{"compound": "clean Ru(0001)", "system": "band of the B-F stretch of F bonded to B (one mode per cell) at the reacting site before the step F* + BF2* → BF3 (earlier: BF3 dissociates at its bond to F), 1.0 nm² cell", "method": "PBEsol", "remark": "such values missed their lab check in r2SCAN+rVV10", "harmonic frequency [cm-1]": 1218}
{"compound": "hydroxylated monoclinic HfO2(-111), with 2.3 terminal OH and 2.3 bridging OH per nm²", "system": "band of the O-H stretch of hydrogen-bonded OH bonded to two Hf (one mode per cell) at the reacting site after the step O-H* + HfCl4 → O-HfCl3* + HCl, 1.3 nm² cell", "method": "r2SCAN+rVV10", "remark": "the product may have lower forms", "average length of the bonds undergoing the stretching vibration [Å]": 1.001, "bond-parallel Cartesian force constant k∥ between the two bonded atoms [eV/Å²]": 32.8, "H-bond contact distance between H and O [Å]": 1.72}
{"compound": "HfF4 surface with (100) orientation", "system": "reaction Hf* + CO(g) → Hf(CO)* at a top Hf atom (originally bonded to 6 F), 1.52 nm² cell", "method": "HSE06-D3(BJ)//r2SCAN+rVV10", "remark": "not checked against measurements", "ligand uptake energy (negative = exothermic) [eV]": -0.46}
{"compound": "the reaction 13/3 Al(CH3)3(g) + TiI4(g) + 13/2 H2(g) → Al3Ti(s) + 4/3 AlI3(g) + 13 CH4(g)", "method": "rev-vdW-DF2", "remark": "this method missed its lab check, putting depositions too far uphill", "reaction energy from total electronic energies [eV]": -9.45, "Gibbs free energy of reaction at 200 °C and 1 bar partial pressure of each gas [eV]": -8.58, "Gibbs free energy of reaction at 300 °C and 1 bar partial pressure of each gas [eV]": -8.62, "Gibbs free energy of reaction at 400 °C and 1 bar partial pressure of each gas [eV]": -8.62}
{"compound": "the reaction CHCHCHCC* → CHCHCH* + C2* on Al-terminated θ-CuAl2(001)", "method": "harmonic transition-state theory on RPBE//rev-vdW-DF2", "log10 k_fwd (s⁻¹) at 200 °C": 3.8, "log10 k_fwd (s⁻¹) at 300 °C": 5.5, "log10 k_fwd (s⁻¹) at 400 °C": 6.7, "log10 of the reverse rate constant in s⁻¹ at 300 °C, per site at unit coverages": 5.8}
{"compound": "O-covered Ir(111) (0.25 ML, fcc sites, 2×2)", "system": "Cl atom (bonded to Al, and to Ir of the surface) of intact adsorbed AlCl3, coverage 0.98 per nm²", "method": "r2SCAN ΔSCF on r2SCAN+rVV10 geometries", "remark": "its lab check passed, but had no case like this", "Fermi-referenced Cl 2p3/2 XPS binding energy calibrated to a single measured peak [eV]": 198.49}
{"compound": "Ru2Al3", "space_group": "I4/mmm", "system": "interstitial N, most stable site, N next to 2 Al and 4 Ru, N taken from NH3 with release of H2", "method": "r2SCAN", "remark": "not checked against measurements", "solution energy E_sol excluding zero-point energy [eV]": 1.38, "dissolution energy including zero-point vibrational energy [eV]": 0.97}
{"compound": "cerium-doped HfO2, antipolar orthorhombic phase (Pbca), dopant concentration 12.5% of cation sites", "system": "stress-free, one quasi-random Hf28Ce4O64 cell", "method": "r2SCAN+rVV10", "mean Bader net atomic charge on cerium [e]": 2.41, "mean Bader net atomic charge on hafnium [e]": 2.73, "mean Bader net atomic charge on oxygen [e]": -1.34}
{"compound": "loss of one Cl atom from adsorbed RhCl(CO)2 to the Rh(111) surface, leaving Rh(CO)2* and Cl*, at a hydrogen precoverage of 11.9 atoms per nm²", "system": "1.01 nm² cell", "method": "harmonic transition-state theory on rev-vdW-DF2", "remark": "this method missed its lab check on clean surfaces' barriers; may be too fast, as any rise to the separated fragments isn't counted", "log10 k_fwd (s⁻¹) at 200 °C": 9.7, "log10 k_fwd (s⁻¹) at 300 °C": 10.3, "log10 k_fwd (s⁻¹) at 400 °C": 10.7, "log10 γ (reaction probability per gas-phase collision with the surface, no blocking by the layer, 300 °C)": 0.0}
{"compound": "a-HfO2 sandwiched between two TaN(001) electrodes", "system": "interface 1", "method": "LAK", "remark": "one small model of the interface; the same calculation in HSE06 failed its lab check", "electron Schottky barrier height at the metal/oxide interface [eV]": 0.94}
{"compound": "O⁻ formation from gaseous CrO2Cl2 by electron-induced ion-pair dissociation, leaving CrOCl2⁺", "method": "r2SCAN-D4//ωB97X-D3(BJ)", "remark": "not checked against measurements; the double hybrid and the other functionals disagree", "thermochemical threshold at 0 K [eV]": 13.23}
{"compound": "Mo(110) with a 1 ML pseudomorphic W cap", "method": "PBEsol", "remark": "the added element's arrangement is assumed", "vacuum work function [eV]": 5.0}
{"compound": "O vacancy with added F near the amorphous HfO2/amorphous InGaZnO4 interface", "system": "5.7 Å into the amorphous HfO2 from interface 1", "method": "r2SCAN", "remark": "one site in one model; a lower structure may be missing; not checked against measurements", "dissociation energy for release of a free F atom, EF = E_VBM of a-InGaZnO4 [eV]": 3.20, "energy gain on capture of a free F atom (positive if bound), Fermi level at the centre of the a-InGaZnO4 gap [eV]": 3.96, "energy gain on capture of a free F atom (positive if bound), Fermi level at the a-InGaZnO4 conduction band minimum [eV]": 4.71}
{"compound": "amorphous indium gallium zinc oxide with an atomic ratio of In:Ga:Zn = 3:2:1", "system": "In atom (neighbours O at 2.02, 2.16, 2.19, 2.21 and 2.25 Å; nearest metal Ga at 2.96 Å; 2.54 Å from the defect) at an O vacancy (charge +2; the missing O was bonded to 3 In and 1 Ga; nearest metals In at 2.1 Å, In at 2.5 Å, In at 2.5 Å, Ga at 2.8 Å and Ga at 3.7 Å)", "method": "r2SCAN ΔSCF", "remark": "not checked against measurements; a learned potential made the glass; without the cell's charged background, about 0.2 eV higher per unit of positive charge", "In 3d XPS binding energy shift vs. the mean over In atoms in the defect-free film [eV]": 0.19}
{"compound": "bixbyite In2O3", "space_group": "Ia-3", "system": "interstitial He, in the lowest form on its migration path", "method": "HSE06", "remark": "not checked against measurements", "lowest principal value of the force dipole tensor at defect charge q = 0 (positive when it dilates the crystal) [eV]": 1.2, "middle principal value of the elastic dipole tensor Pij at q = 0 (positive = expands the crystal) [eV]": 3.3, "highest principal component of the elastic dipole tensor, P_max (charge state 0, positive for expansion of the host) [eV]": 3.3}
{"compound": "the asymmetric 70° grain boundary (1 -1 0)/(5 -1 -12) in C11b MoSi2", "method": "r2SCAN", "remark": "not checked against measurements", "EGB [J/m2]": 1.78}
{"compound": "P–Nb pair (neutral atoms, isolated)", "system": "lowest electronic state found, head-on collision, by centre-of-mass energy", "method": "scalar-relativistic Hartree-Fock", "remark": "not checked against measurements", "apsis of the collision at 1000 eV [Å]": 0.528, "apsis of the collision at 3000 eV [Å]": 0.3553}
{"compound": "reaction Ir(cod)* → Ir(cyclo[CCH2CH2CHCHCH2CH2CH])* + H* on Si-terminated IrSi(011) (axes b < a < c)", "system": "cod: 1,5-cyclooctadiene", "method": "optB88-vdW//rev-vdW-DF2", "remark": "this method puts whole depositions too far uphill", "reaction energy E_rxn, non-interacting separate adsorbates [eV]": 0.48}
{"compound": "3C-silicon carbide", "system": "interstitial Mn atom (Mn_i), in the lowest form on its migration path", "method": "HSE06", "remark": "not checked against measurements", "relaxation volume (charge state +2, electron reservoir at the VBM) [Å³]": 12.5, "relaxation volume of the defect with charge +2, electron chemical potential at the CBM [Å³]": 11.7}
{"compound": "rutile GeO2", "space_group": "P42/mnm", "system": "vacancy of O, charge +2", "method": "r2SCAN", "remark": "such values missed their lab check", "initial-state Ge 2p BE shift vs. the perfect crystal (avg. of 2 atoms, 2.1 Å from defect center) [eV]": 1.09, "initial-state ΔBE(Ge 2p) vs. defect-free crystal (single atom at r = 2.2 Å from defect center) [eV]": 0.90, "initial-state ΔBE(O 1s) vs. defect-free crystal (single atom at r = 2.2 Å from defect center) [eV]": 1.32, "oxygen 1s initial-state chemical shift in binding energy, referenced to the perfect lattice and averaged over the 4 atoms in the lower-valued of 2 distinct sets lying 2.6 Å from the centre of the defect [eV]": 0.82, "initial-state O 1s core-level binding energy shift relative to the pristine crystal, averaged over 4 atoms at 2.6 Å from the defect center (higher value of 2 inequivalent site types at that distance) [eV]": 0.90, "initial-state O 1s BE shift vs. the perfect crystal (avg. of 2 atoms, 2.9 Å from defect center) [eV]": 0.75}
{"compound": "TiAlN2", "space_group": "I41/amd", "system": "interstitial Au, an ordered alloy", "method": "RPBE on r2SCAN geometries", "remark": "not checked against measurements", "dissolution energy of Au, referenced to bulk Au [eV]": 11.13}
{"compound": "the gas-phase dissociative electron attachment e⁻ + CHClBr2 → CHBr2 + Cl⁻", "method": "CCSD(T)//ωB97X-D3(BJ)", "remark": "not checked against measurements", "thermochemical threshold at 0 K [eV]": -0.37}
{"compound": "K–In pair (neutral atoms, isolated)", "system": "lowest electronic state found", "method": "scalar-relativistic r2SCAN", "energy gap between the two lowest electronic configurations found at 2.4 Å [eV]": 0.42, "energy gap between the two lowest electronic configurations found at 2.6 Å [eV]": 0.15, "energy gap between the two lowest electronic configurations found at 2.8 Å [eV]": 0.09, "energy gap between the two lowest electronic configurations found at 3 Å [eV]": 0.29}
{"compound": "amorphous indium gallium zinc oxide with an atomic ratio of In:Ga:Zn = 3:1:1", "system": "In atom (bonded to 6 O; to 5 O without the defect; 2.70 Å from the defect) at interstitial H (charge -1; as a hydroxyl; nearest metals In at 2.7 Å, In at 2.8 Å, In at 2.9 Å, In at 3.0 Å and Zn at 3.1 Å)", "method": "LAK on r2SCAN geometries", "remark": "such values missed their lab check, which had only other elements; a learned potential made the glass; metals trap two of the electrons, and in HSE06 such forms are almost never as stable as charge +1; includes a lasting rearrangement of the glass", "C_Q (e²qQ/h) of ¹¹⁵In [MHz]": 199}